## Ra2ScNbO6 [Fm-3m]
r2SCAN results
formation energy per atom: -3.33 eV atom⁻¹